Computed values

## monoclinic Cd2BN2Cl in C2/c, #15
DFT (r2SCAN) results
average distance from the Cd site to its 3 nearest neighbors: 2.228 angstrom